Relaxed structures from a DFT study of Ge at the Σ11 (113)[1-10] symmetric tilt grain boundary in fcc Rh

They can include metastable forms and reference structures, such as a clean host or a free molecule. Learned potentials proposed many of the starting structures, and made any amorphous part.

A periodic cell (GeRh167), relaxed in r2SCAN with the first 21 atoms held:
168
Lattice="9.4061 4.4566 0 0 8.9132 0 0 0 27.7499" pbc="T T T"
Rh 1.344 3.24 0
Rh 4.031 3.24 0
Rh 6.719 3.24 0
Rh 0 7.696 0
Rh 2.687 7.696 0
Rh 5.375 7.696 0
Rh 8.062 7.696 0
Rh 0 1.211 1.266
Rh 1.344 5.667 1.266
Rh 4.031 5.668 1.266
Rh 6.719 5.668 1.266
Rh 2.687 10.124 1.266
Rh 5.375 10.124 1.266
Rh 8.062 10.124 1.266
Rh 0 1.211 26.484
Rh 1.344 5.667 26.484
Rh 4.031 5.668 26.484
Rh 6.719 5.668 26.484
Rh 2.687 10.124 26.484
Rh 5.375 10.124 26.484
Rh 8.062 10.124 26.484
Rh 2.686 3.65 2.326
Rh 5.373 3.651 2.327
Rh 1.342 8.106 2.327
Rh 4.03 8.106 2.326
Rh 6.717 8.107 2.327
Rh 9.404 8.107 2.326
Rh 8.06 12.562 2.326
Rh 1.343 1.629 3.507
Rh -0.001 6.086 3.508
Rh 2.687 6.085 3.508
Rh 5.376 6.086 3.509
Rh 8.061 6.086 3.507
Rh 4.031 10.543 3.506
Rh 6.716 10.543 3.509
Rh 1.343 4.053 4.647
Rh 4.029 4.053 4.645
Rh 6.718 4.053 4.646
Rh -0.001 8.509 4.646
Rh 2.686 8.509 4.646
Rh 5.373 8.509 4.646
Rh 8.062 8.51 4.645
Rh -0.001 2.029 5.789
Rh 2.684 2.028 5.79
Rh 1.342 6.485 5.793
Rh 4.029 6.484 5.792
Rh 6.719 6.486 5.795
Rh 5.37 10.942 5.795
Rh 8.06 10.941 5.792
Rh 2.686 4.46 6.94
Rh 5.374 4.461 6.938
Rh 8.063 4.46 6.935
Rh 1.342 8.918 6.941
Rh 4.028 8.916 6.935
Rh 6.716 8.918 6.937
Rh 9.404 8.916 6.94
Rh 1.343 2.438 8.087
Rh 4.037 2.434 8.074
Rh 2.689 6.892 8.085
Rh 5.374 6.891 8.084
Rh 8.055 6.89 8.074
Rh 6.718 11.347 8.084
Rh 9.403 11.348 8.086
Rh 0.002 0.415 9.23
Rh 1.342 4.874 9.235
Rh 4.03 4.868 9.232
Rh 6.719 4.864 9.233
Rh 2.682 9.328 9.23
Rh 5.372 9.32 9.233
Rh 8.061 9.324 9.231
Rh 0 2.837 10.361
Rh 2.684 2.837 10.36
Rh 5.37 2.839 10.366
Rh 1.342 7.284 10.375
Rh 4.028 7.3 10.364
Rh 6.719 7.295 10.366
Rh 8.062 11.756 10.364
Rh 8.063 5.276 11.544
Rh 4.027 9.732 11.543
Rh 1.342 0.825 11.565
Rh 2.685 5.268 11.56
Rh 5.369 5.272 11.551
Rh 6.722 9.729 11.551
Rh 9.405 9.725 11.561
Rh 4.033 3.238 12.613
Ge 1.342 3.252 12.59
Rh 6.721 3.255 12.609
Rh 2.69 7.713 12.613
Rh 5.367 7.713 12.608
Rh 8.056 7.695 12.613
Rh 9.398 12.17 12.613
Rh 1.339 5.71 13.884
Rh 4.031 5.675 13.876
Rh 6.71 5.681 13.878
Rh 9.381 5.682 13.875
Rh 2.703 10.141 13.874
Rh 5.374 10.138 13.878
Rh 8.053 10.132 13.876
Rh 1.34 3.28 15.059
Rh 4.036 3.263 15.15
Rh 6.719 3.259 15.144
Rh 2.686 7.72 15.146
Rh 5.367 7.716 15.144
Rh 8.05 7.719 15.15
Rh 9.399 12.176 15.146
Rh 1.341 0.831 16.185
Rh 0.003 5.275 16.197
Rh 2.681 5.275 16.197
Rh 5.374 5.279 16.204
Rh 8.064 5.279 16.205
Rh 4.025 9.735 16.205
Rh 6.715 9.735 16.203
Rh 0 2.839 17.379
Rh 2.682 2.839 17.379
Rh 5.375 2.841 17.383
Rh 1.341 7.295 17.382
Rh 4.028 7.297 17.385
Rh 6.714 7.298 17.383
Rh 8.06 11.753 17.385
Rh 0 0.416 18.518
Rh 1.341 4.871 18.519
Rh 4.028 4.872 18.519
Rh 6.717 4.872 18.524
Rh 2.682 9.329 18.518
Rh 5.372 9.328 18.524
Rh 8.061 9.329 18.52
Rh 1.342 2.442 19.66
Rh 4.028 2.442 19.662
Rh 2.686 6.898 19.667
Rh 5.374 6.897 19.667
Rh 8.063 6.898 19.662
Rh 6.717 11.353 19.667
Rh 9.404 11.354 19.667
Rh 2.685 4.464 20.813
Rh 5.372 4.464 20.812
Rh 8.061 4.463 20.813
Rh 1.342 8.921 20.811
Rh 4.028 8.92 20.813
Rh 6.717 8.921 20.812
Rh 9.405 8.921 20.812
Rh 2.683 2.031 21.958
Rh 1.341 6.488 21.959
Rh 4.029 6.487 21.96
Rh 6.718 6.488 21.956
Rh 9.404 6.488 21.958
Rh 5.37 10.945 21.955
Rh 8.059 10.943 21.96
Rh 1.342 4.056 23.104
Rh 4.029 4.056 23.103
Rh 6.717 4.056 23.103
Rh 2.686 8.513 23.103
Rh 5.373 8.512 23.103
Rh 8.061 8.513 23.103
Rh 9.404 12.97 23.104
Rh 1.342 1.631 24.243
Rh 2.686 6.087 24.244
Rh 5.373 6.087 24.244
Rh 8.06 6.087 24.243
Rh 4.03 10.544 24.243
Rh 6.717 10.544 24.243
Rh 9.405 10.544 24.244
Rh 2.686 3.65 25.424
Rh 5.373 3.65 25.424
Rh 1.341 8.106 25.424
Rh 4.029 8.106 25.424
Rh 6.716 8.107 25.424
Rh 9.404 8.106 25.424
Rh 8.06 12.563 25.424

A periodic cell (GeRh167), relaxed in r2SCAN with the first 21 atoms held:
168
Lattice="9.4061 4.4566 0 0 8.9132 0 0 0 27.7499" pbc="T T T"
Rh 1.344 3.24 0
Rh 4.031 3.24 0
Rh 6.719 3.24 0
Rh 0 7.696 0
Rh 2.687 7.696 0
Rh 5.375 7.696 0
Rh 8.062 7.696 0
Rh 0 1.211 1.266
Rh 1.344 5.667 1.266
Rh 4.031 5.668 1.266
Rh 6.719 5.668 1.266
Rh 2.687 10.124 1.266
Rh 5.375 10.124 1.266
Rh 8.062 10.124 1.266
Rh 0 1.211 26.484
Rh 1.344 5.667 26.484
Rh 4.031 5.668 26.484
Rh 6.719 5.668 26.484
Rh 2.687 10.124 26.484
Rh 5.375 10.124 26.484
Rh 8.062 10.124 26.484
Rh 2.686 3.65 2.326
Rh 5.375 3.651 2.328
Rh 1.342 8.106 2.325
Rh 4.03 8.107 2.325
Rh 6.716 8.108 2.329
Rh 9.404 8.106 2.326
Rh 8.061 12.563 2.325
Rh 1.343 1.629 3.507
Rh 0 6.086 3.506
Rh 2.687 6.085 3.506
Rh 5.374 6.086 3.506
Rh 8.062 6.087 3.506
Rh 4.03 10.543 3.506
Rh 6.718 10.543 3.506
Rh 1.342 4.053 4.646
Rh 4.03 4.053 4.645
Rh 6.721 4.055 4.649
Rh -0.001 8.51 4.644
Rh 2.685 8.51 4.644
Rh 5.37 8.511 4.649
Rh 8.061 8.51 4.646
Rh 2.686 2.028 5.792
Rh 1.342 6.486 5.791
Rh 4.028 6.486 5.788
Rh 6.715 6.486 5.789
Rh 9.403 6.485 5.792
Rh 5.374 10.943 5.789
Rh 8.061 10.942 5.788
Rh 2.688 4.461 6.936
Rh 5.373 4.461 6.936
Rh 8.056 4.461 6.93
Rh 1.342 8.919 6.937
Rh 4.034 8.918 6.93
Rh 6.716 8.918 6.937
Rh 9.402 8.918 6.936
Rh 1.343 2.444 8.083
Rh 4.035 2.437 8.082
Rh -0.001 6.899 8.078
Rh 2.687 6.899 8.078
Rh 5.372 6.89 8.089
Rh 8.057 6.893 8.082
Rh 6.72 11.347 8.089
Rh 0.003 0.417 9.23
Rh 1.342 4.87 9.227
Rh 4.028 4.876 9.226
Rh 6.72 4.872 9.229
Rh 2.68 9.33 9.23
Rh 5.37 9.329 9.229
Rh 8.062 9.333 9.227
Rh 2.689 2.837 10.361
Rh 5.375 2.841 10.369
Rh 1.342 7.288 10.364
Rh 4.024 7.299 10.368
Rh 6.715 7.298 10.369
Rh 9.4 7.293 10.361
Rh 8.065 11.756 10.369
Rh 8.066 5.276 11.548
Rh 4.024 9.733 11.549
Ge 1.342 0.82 11.561
Rh 0.001 5.272 11.553
Rh 2.683 5.272 11.553
Rh 5.362 5.276 11.553
Rh 6.728 9.732 11.553
Rh 1.341 3.227 12.598
Rh 4.026 3.253 12.61
Rh 6.719 3.257 12.609
Rh 0.003 7.724 12.604
Rh 2.679 7.723 12.604
Rh 5.369 7.714 12.609
Rh 8.062 7.71 12.61
Rh 1.34 5.689 13.875
Rh 4.025 5.677 13.883
Rh 6.716 5.683 13.878
Rh 9.402 5.692 13.888
Rh 2.683 10.148 13.888
Rh 5.369 10.139 13.878
Rh 8.061 10.133 13.883
Rh 1.34 3.255 15.143
Rh 4.031 3.264 15.14
Rh 6.717 3.258 15.14
Rh 2.684 7.717 15.14
Rh 5.369 7.715 15.139
Rh 8.055 7.719 15.14
Rh 9.402 12.174 15.14
Rh 1.342 0.821 16.203
Rh 0 5.277 16.198
Rh 2.684 5.278 16.198
Rh 5.373 5.276 16.202
Rh 8.058 5.277 16.208
Rh 4.032 9.734 16.207
Rh 6.718 9.733 16.202
Rh 2.686 2.839 17.384
Rh 5.375 2.841 17.382
Rh 1.341 7.294 17.384
Rh 4.028 7.295 17.382
Rh 6.714 7.297 17.382
Rh 9.403 7.296 17.384
Rh 8.061 11.751 17.382
Rh 1.342 4.871 18.522
Rh 4.029 4.871 18.523
Rh 6.718 4.872 18.518
Rh 9.404 4.87 18.524
Rh 2.685 9.327 18.523
Rh 5.371 9.329 18.518
Rh 8.061 9.328 18.523
Rh 1.343 2.44 19.667
Rh 4.03 2.44 19.667
Rh -0.001 6.897 19.668
Rh 2.686 6.897 19.667
Rh 5.373 6.897 19.667
Rh 8.061 6.897 19.667
Rh 6.717 11.354 19.667
Rh 2.686 4.463 20.814
Rh 5.373 4.464 20.812
Rh 8.06 4.464 20.814
Rh 1.341 8.92 20.815
Rh 4.03 8.92 20.814
Rh 6.716 8.921 20.811
Rh 9.403 8.92 20.813
Rh 2.685 2.03 21.959
Rh 1.341 6.486 21.959
Rh 4.029 6.487 21.959
Rh 6.716 6.487 21.959
Rh 9.403 6.487 21.959
Rh 5.372 10.944 21.959
Rh 8.059 10.943 21.959
Rh 1.342 4.056 23.105
Rh 4.029 4.056 23.105
Rh 6.716 4.056 23.103
Rh 2.686 8.512 23.105
Rh 5.373 8.513 23.103
Rh 8.061 8.512 23.105
Rh 9.404 12.969 23.105
Rh 1.342 1.63 24.243
Rh 2.686 6.087 24.244
Rh 5.373 6.087 24.243
Rh 8.061 6.087 24.244
Rh 4.03 10.543 24.244
Rh 6.718 10.544 24.243
Rh 9.405 10.544 24.244
Rh 2.686 3.649 25.425
Rh 5.373 3.65 25.425
Rh 1.341 8.107 25.425
Rh 4.029 8.106 25.425
Rh 6.716 8.106 25.425
Rh 9.404 8.106 25.425
Rh 8.06 12.563 25.425

A periodic cell (GeRh167), relaxed in r2SCAN with the first 21 atoms held:
168
Lattice="9.4061 4.4566 0 0 8.9132 0 0 0 27.7499" pbc="T T T"
Rh 1.344 3.24 0
Rh 4.031 3.24 0
Rh 6.719 3.24 0
Rh 0 7.696 0
Rh 2.687 7.696 0
Rh 5.375 7.696 0
Rh 8.062 7.696 0
Rh 0 1.211 1.266
Rh 1.344 5.667 1.266
Rh 4.031 5.668 1.266
Rh 6.719 5.668 1.266
Rh 2.687 10.124 1.266
Rh 5.375 10.124 1.266
Rh 8.062 10.124 1.266
Rh 0 1.211 26.484
Rh 1.344 5.667 26.484
Rh 4.031 5.668 26.484
Rh 6.719 5.668 26.484
Rh 2.687 10.124 26.484
Rh 5.375 10.124 26.484
Rh 8.062 10.124 26.484
Rh 2.686 3.649 2.325
Rh 5.373 3.65 2.325
Rh -0.001 3.65 2.324
Rh 1.343 8.105 2.325
Rh 4.029 8.105 2.325
Rh 6.717 8.106 2.325
Rh 8.061 12.562 2.325
Rh 1.344 1.629 3.505
Rh 2.688 6.084 3.508
Rh 5.376 6.084 3.507
Rh 8.066 6.085 3.51
Rh 4.031 10.541 3.505
Rh 6.714 10.542 3.51
Rh 9.405 10.541 3.507
Rh 1.343 4.05 4.647
Rh 4.031 4.05 4.648
Rh 6.72 4.051 4.645
Rh 0.002 8.507 4.643
Rh 2.687 8.508 4.648
Rh 5.373 8.507 4.643
Rh 8.061 8.508 4.645
Rh 2.686 2.029 5.79
Rh 1.341 6.482 5.791
Rh 4.032 6.482 5.791
Rh 6.717 6.481 5.79
Rh 9.4 6.481 5.784
Rh 5.378 10.938 5.783
Rh 8.062 10.937 5.79
Rh 2.688 4.464 6.94
Rh 5.378 4.459 6.94
Rh 8.066 4.455 6.942
Rh 1.347 8.919 6.936
Rh 4.028 8.919 6.936
Rh 6.715 8.912 6.942
Rh 9.404 8.915 6.939
Rh 1.343 2.433 8.085
Rh 4.033 2.433 8.085
Rh 0.001 6.899 8.079
Rh 2.688 6.883 8.082
Rh 5.376 6.898 8.079
Rh 8.065 6.893 8.081
Rh 6.718 11.35 8.08
Rh 0.002 0.412 9.23
Rh 1.348 4.862 9.234
Rh 4.028 4.862 9.233
Rh 6.718 4.868 9.229
Rh 2.688 9.323 9.239
Rh 5.373 9.325 9.229
Rh 8.064 9.325 9.229
Ge 2.686 2.832 10.348
Rh -0.001 2.834 10.366
Rh 5.374 2.834 10.366
Rh 1.342 7.289 10.368
Rh 4.032 7.289 10.368
Rh 6.709 7.289 10.368
Rh 8.072 11.746 10.369
Rh 0.002 5.262 11.55
Rh 5.374 5.261 11.549
Rh 6.719 9.721 11.55
Rh 1.344 0.814 11.55
Rh 2.688 5.27 11.552
Rh 8.063 5.265 11.551
Rh 4.032 9.727 11.55
Rh 1.348 3.25 12.601
Rh 4.026 3.25 12.601
Rh 6.719 3.246 12.611
Rh 0.001 7.699 12.614
Rh 2.687 7.715 12.613
Rh 5.373 7.699 12.614
Rh 8.061 7.702 12.611
Rh 1.345 5.672 13.878
Rh 4.028 5.671 13.878
Rh 6.712 5.683 13.869
Rh 9.402 5.683 13.875
Rh 2.686 10.125 13.87
Rh 5.376 10.14 13.875
Rh 8.066 10.14 13.869
Rh 1.344 3.246 15.144
Rh 4.029 3.245 15.145
Rh 6.717 3.25 15.144
Rh 2.687 7.701 15.143
Rh 5.374 7.707 15.143
Rh 8.062 7.707 15.143
Rh 9.405 12.163 15.143
Rh 1.342 0.811 16.2
Rh 0 5.267 16.201
Rh 2.689 5.267 16.201
Rh 5.376 5.267 16.201
Rh 8.062 5.267 16.2
Rh 4.034 9.724 16.2
Rh 6.721 9.723 16.199
Rh 2.687 2.834 17.379
Rh 5.377 2.83 17.383
Rh 1.344 7.288 17.382
Rh 4.032 7.288 17.381
Rh 6.718 7.287 17.383
Rh 9.404 7.286 17.383
Rh 8.062 11.743 17.383
Rh 0 0.406 18.522
Rh 1.343 4.864 18.522
Rh 4.032 4.864 18.522
Rh 6.719 4.862 18.522
Rh 2.688 9.32 18.521
Rh 5.375 9.319 18.522
Rh 8.062 9.319 18.522
Rh 1.346 2.433 19.663
Rh 4.03 2.433 19.663
Rh 0 6.889 19.667
Rh 2.688 6.89 19.667
Rh 5.376 6.89 19.667
Rh 8.063 6.889 19.668
Rh 6.719 11.346 19.669
Rh 0 4.457 20.813
Rh 2.687 4.457 20.812
Rh 5.374 4.457 20.813
Rh 8.062 4.457 20.814
Rh 1.343 8.914 20.812
Rh 4.031 8.914 20.812
Rh 6.718 8.914 20.814
Rh 2.686 2.025 21.959
Rh 1.343 6.482 21.959
Rh 4.03 6.481 21.959
Rh 6.717 6.482 21.96
Rh 9.405 6.482 21.96
Rh 5.374 10.938 21.96
Rh 8.061 10.938 21.96
Rh 1.343 4.052 23.103
Rh 4.031 4.052 23.104
Rh 6.718 4.052 23.104
Rh 0 8.508 23.104
Rh 2.687 8.509 23.103
Rh 5.374 8.509 23.104
Rh 8.062 8.508 23.104
Rh 1.343 1.628 24.243
Rh -0.001 6.084 24.244
Rh 2.687 6.084 24.244
Rh 5.374 6.084 24.244
Rh 8.062 6.084 24.244
Rh 4.03 10.541 24.244
Rh 6.718 10.541 24.244
Rh 2.686 3.648 25.425
Rh 5.373 3.648 25.425
Rh 1.342 8.105 25.424
Rh 4.029 8.105 25.424
Rh 6.717 8.105 25.425
Rh 9.405 8.105 25.425
Rh 8.061 12.561 25.425

A periodic cell (GeRh167), relaxed in r2SCAN with the first 21 atoms held:
168
Lattice="9.4061 4.4566 0 0 8.9132 0 0 0 27.7499" pbc="T T T"
Rh 1.344 3.24 0
Rh 4.031 3.24 0
Rh 6.719 3.24 0
Rh 0 7.696 0
Rh 2.687 7.696 0
Rh 5.375 7.696 0
Rh 8.062 7.696 0
Rh 0 1.211 1.266
Rh 1.344 5.667 1.266
Rh 4.031 5.668 1.266
Rh 6.719 5.668 1.266
Rh 2.687 10.124 1.266
Rh 5.375 10.124 1.266
Rh 8.062 10.124 1.266
Rh 0 1.211 26.484
Rh 1.344 5.667 26.484
Rh 4.031 5.668 26.484
Rh 6.719 5.668 26.484
Rh 2.687 10.124 26.484
Rh 5.375 10.124 26.484
Rh 8.062 10.124 26.484
Rh 2.686 3.65 2.325
Rh 5.373 3.65 2.324
Rh 1.341 8.106 2.325
Rh 4.03 8.107 2.325
Rh 6.717 8.108 2.327
Rh 9.405 8.107 2.324
Rh 8.061 12.564 2.327
Rh 1.343 1.63 3.506
Rh 2.687 6.086 3.507
Rh 5.375 6.086 3.507
Rh 8.061 6.087 3.508
Rh 4.03 10.543 3.506
Rh 6.718 10.544 3.508
Rh 9.405 10.542 3.507
Rh 1.342 4.053 4.645
Rh 4.031 4.053 4.645
Rh 6.719 4.055 4.646
Rh 2.686 8.51 4.644
Rh 5.374 8.51 4.645
Rh 8.06 8.511 4.646
Rh 9.405 12.967 4.645
Rh 2.686 2.029 5.79
Rh 1.342 6.485 5.79
Rh 4.028 6.486 5.79
Rh 6.716 6.487 5.791
Rh 9.404 6.487 5.79
Rh 5.372 10.943 5.79
Rh 8.06 10.944 5.791
Rh 2.686 4.462 6.937
Rh 5.374 4.461 6.936
Rh 8.065 4.463 6.942
Rh 1.343 8.919 6.934
Rh 4.029 8.919 6.935
Rh 6.714 8.92 6.941
Rh 9.404 8.918 6.936
Rh 1.341 2.436 8.082
Rh 4.032 2.437 8.082
Rh 0 6.894 8.078
Rh 2.687 6.896 8.084
Rh 5.374 6.894 8.078
Rh 8.06 6.895 8.083
Rh 6.719 11.351 8.083
Rh 1.34 4.87 9.226
Rh 4.032 4.87 9.226
Rh 6.718 4.868 9.227
Rh 9.402 4.87 9.225
Rh 2.686 9.329 9.227
Rh 5.377 9.327 9.225
Rh 8.06 9.324 9.227
Rh 2.686 2.837 10.364
Rh 5.373 2.84 10.37
Rh 1.345 7.297 10.366
Rh 4.026 7.298 10.366
Rh 6.714 7.29 10.372
Rh 9.404 7.296 10.37
Rh 8.064 11.747 10.372
Rh 2.686 5.266 11.534
Rh 5.377 5.28 11.539
Rh 8.065 5.275 11.549
Rh 6.714 9.732 11.548
Rh 9.402 9.737 11.54
Rh 1.341 0.819 11.554
Rh 4.032 9.732 11.552
Rh 1.356 3.266 12.61
Rh 4.015 3.268 12.609
Rh 6.712 3.256 12.609
Rh 2.686 7.708 12.615
Rh 5.372 7.712 12.61
Rh 8.064 7.713 12.609
Rh 9.404 12.168 12.61
Rh 0 1.236 13.873
Rh 1.333 5.681 13.873
Rh 4.034 5.682 13.873
Rh 6.713 5.679 13.873
Ge 2.684 10.074 13.874
Rh 5.367 10.149 13.874
Rh 8.06 10.136 13.873
Rh 1.355 3.266 15.139
Rh 4.013 3.266 15.14
Rh 6.711 3.256 15.14
Rh 2.685 7.706 15.136
Rh 5.371 7.712 15.139
Rh 8.063 7.712 15.141
Rh 9.403 12.168 15.139
Rh 1.341 0.82 16.195
Rh 2.686 5.266 16.214
Rh 5.377 5.281 16.209
Rh 8.065 5.276 16.2
Rh 4.032 9.732 16.196
Rh 6.714 9.733 16.2
Rh 9.402 9.738 16.208
Rh 2.685 2.837 17.384
Rh 5.373 2.839 17.378
Rh 1.344 7.297 17.382
Rh 4.027 7.297 17.382
Rh 6.714 7.29 17.377
Rh 9.404 7.296 17.379
Rh 8.063 11.747 17.377
Rh 1.339 4.868 18.524
Rh 4.032 4.868 18.524
Rh 6.718 4.867 18.522
Rh 9.401 4.869 18.525
Rh 2.685 9.327 18.522
Rh 5.376 9.325 18.525
Rh 8.06 9.323 18.522
Rh 1.341 2.437 19.667
Rh 4.031 2.437 19.666
Rh 2.686 6.897 19.665
Rh 5.373 6.895 19.671
Rh 8.06 6.895 19.666
Rh 6.719 11.352 19.666
Rh 9.405 11.351 19.671
Rh 2.686 4.461 20.813
Rh 5.374 4.461 20.814
Rh 8.064 4.463 20.808
Rh 1.343 8.919 20.815
Rh 4.029 8.919 20.815
Rh 6.714 8.92 20.808
Rh 9.404 8.918 20.814
Rh 2.685 2.028 21.96
Rh 1.342 6.484 21.96
Rh 4.028 6.484 21.959
Rh 6.716 6.486 21.959
Rh 9.404 6.486 21.959
Rh 5.372 10.942 21.959
Rh 8.06 10.942 21.959
Rh 1.342 4.055 23.104
Rh 4.031 4.055 23.104
Rh 6.718 4.056 23.103
Rh 2.686 8.511 23.105
Rh 5.373 8.511 23.104
Rh 8.059 8.512 23.103
Rh 9.405 12.968 23.104
Rh 1.342 1.63 24.244
Rh 2.686 6.085 24.243
Rh 5.375 6.086 24.244
Rh 8.061 6.087 24.242
Rh 4.03 10.543 24.244
Rh 6.718 10.544 24.243
Rh 9.404 10.543 24.243
Rh 2.686 3.649 25.425
Rh 5.373 3.649 25.426
Rh 1.341 8.105 25.425
Rh 4.029 8.106 25.425
Rh 6.717 8.106 25.424
Rh 9.404 8.105 25.426
Rh 8.06 12.563 25.424

A slab (GeRh167), relaxed in r2SCAN with the first 21 atoms held:
168
Lattice="9.4061 4.4566 0 0 8.9132 0 0 0 39.15" pbc="T T F"
Rh 1.341 5.662 18.885
Rh 4.028 5.662 18.885
Rh 6.716 5.662 18.885
Rh 9.403 5.662 18.885
Rh 2.685 10.119 18.885
Rh 5.372 10.119 18.885
Rh 8.059 10.119 18.885
Rh 1.341 3.236 20.149
Rh 4.028 3.236 20.149
Rh 6.716 3.236 20.149
Rh 2.685 7.693 20.149
Rh 5.372 7.693 20.149
Rh 8.059 7.693 20.149
Rh 9.403 12.149 20.149
Rh 1.341 5.663 21.413
Rh 4.028 5.664 21.413
Rh 6.716 5.664 21.413
Rh 9.403 5.664 21.413
Rh 2.685 10.12 21.413
Rh 5.372 10.12 21.413
Rh 8.059 10.12 21.413
Rh 1.34 5.702 6.478
Rh 4.027 5.702 6.478
Rh 6.714 5.702 6.478
Rh 9.402 5.702 6.478
Rh 2.683 10.158 6.478
Rh 5.371 10.158 6.478
Rh 8.058 10.158 6.478
Rh 1.341 3.257 7.441
Rh 4.029 3.257 7.441
Rh 6.716 3.257 7.441
Rh 2.685 7.713 7.441
Rh 5.372 7.713 7.441
Rh 8.06 7.713 7.441
Rh 9.403 12.17 7.441
Rh 1.341 0.792 8.648
Rh 2.684 5.249 8.647
Rh 5.372 5.248 8.648
Rh 8.059 5.248 8.648
Rh 4.028 9.705 8.648
Rh 6.715 9.705 8.648
Rh 9.403 9.705 8.648
Rh 2.684 2.837 9.777
Rh 5.371 2.837 9.777
Rh 1.34 7.293 9.777
Rh 4.028 7.293 9.777
Rh 6.715 7.293 9.777
Rh 9.402 7.293 9.777
Rh 8.059 11.75 9.777
Rh 1.341 4.865 10.913
Rh 4.028 4.865 10.913
Rh 6.716 4.865 10.913
Rh 9.403 4.865 10.913
Rh 2.685 9.322 10.913
Rh 5.372 9.322 10.913
Rh 8.059 9.322 10.913
Rh 1.34 2.434 12.053
Rh 4.027 2.434 12.053
Rh 2.683 6.89 12.053
Rh 5.371 6.89 12.053
Rh 8.058 6.891 12.053
Rh 6.715 11.347 12.053
Rh 9.402 11.347 12.053
Rh 2.683 4.459 13.217
Rh 5.371 4.458 13.217
Rh 8.058 4.459 13.217
Rh 1.339 8.915 13.217
Rh 4.027 8.915 13.218
Rh 6.714 8.915 13.218
Rh 9.402 8.915 13.217
Rh 2.683 2.027 14.352
Rh 1.339 6.483 14.352
Rh 4.027 6.483 14.352
Rh 6.714 6.483 14.352
Rh 9.402 6.483 14.351
Rh 5.371 10.94 14.352
Rh 8.058 10.94 14.352
Rh 1.34 4.048 15.505
Rh 4.027 4.049 15.504
Rh 6.715 4.048 15.505
Rh 2.684 8.505 15.504
Rh 5.371 8.505 15.505
Rh 8.059 8.505 15.504
Rh 9.402 12.962 15.504
Rh 1.34 1.624 16.642
Rh 2.683 6.08 16.642
Rh 5.371 6.08 16.643
Rh 8.059 6.081 16.642
Rh 4.028 10.537 16.642
Rh 6.715 10.536 16.642
Rh 9.403 10.537 16.642
Rh 2.684 3.644 17.821
Rh 5.371 3.644 17.822
Rh 1.34 8.101 17.821
Rh 4.028 8.101 17.821
Rh 6.715 8.1 17.822
Rh 9.402 8.101 17.822
Rh 8.059 12.557 17.821
Rh 2.683 3.646 22.472
Rh 5.371 3.647 22.474
Rh 1.34 8.102 22.475
Rh 4.028 8.101 22.473
Rh 6.714 8.103 22.474
Rh 9.401 8.103 22.472
Rh 8.057 12.557 22.473
Rh 1.34 1.626 23.654
Rh 2.685 6.083 23.658
Rh 5.374 6.084 23.657
Rh 8.058 6.082 23.654
Rh 4.028 10.539 23.654
Rh 6.712 10.541 23.658
Rh 9.401 10.54 23.657
Rh 1.34 4.052 24.795
Rh 4.027 4.052 24.794
Rh 6.716 4.053 24.797
Rh 2.683 8.509 24.799
Rh 5.37 8.51 24.797
Rh 8.059 8.509 24.793
Rh 9.403 12.966 24.799
Rh 2.681 2.027 25.935
Rh 1.34 6.486 25.938
Rh 4.028 6.483 25.936
Rh 6.716 6.487 25.939
Rh 9.404 6.484 25.934
Rh 5.369 10.943 25.939
Rh 8.057 10.94 25.936
Rh 2.686 4.457 27.093
Rh 5.373 4.462 27.096
Rh 8.059 4.458 27.097
Rh 1.339 8.92 27.106
Rh 4.026 8.915 27.097
Rh 6.712 8.919 27.097
Rh 9.399 8.914 27.093
Rh 1.34 2.443 28.239
Rh 4.044 2.432 28.218
Rh 2.687 6.891 28.239
Rh 5.371 6.889 28.243
Rh 8.042 6.888 28.217
Rh 6.716 11.345 28.244
Rh 9.399 11.348 28.24
Rh 1.341 4.872 29.369
Rh 4.028 4.859 29.371
Rh 6.713 4.858 29.377
Rh 9.405 4.875 29.372
Rh 2.682 9.332 29.372
Rh 5.373 9.314 29.378
Rh 8.059 9.315 29.371
Rh 0.001 2.823 30.503
Rh 2.68 2.823 30.502
Rh 5.354 2.816 30.52
Rh 1.34 7.273 30.51
Rh 4.029 7.285 30.503
Rh 6.734 7.273 30.521
Rh 8.058 11.74 30.504
Rh 1.342 0.834 31.722
Rh 0.004 5.295 31.686
Rh 2.679 5.296 31.684
Rh 5.359 5.276 31.709
Rh 8.056 5.273 31.695
Rh 4.032 9.73 31.695
Rh 6.731 9.731 31.71
Ge 1.341 3.283 32.65
Rh 4.012 3.266 32.696
Rh 6.712 3.272 32.676
Rh 2.693 7.736 32.684
Rh 5.374 7.729 32.676
Rh 8.074 7.721 32.697
Rh 9.394 12.192 32.684
